Simulation summary

Within r2SCAN meta-GGA, the (10-3) facet of triclinic Hg4In3 (P-1, #2) is found to have a surface energy per unit area of 0.28 J m-2.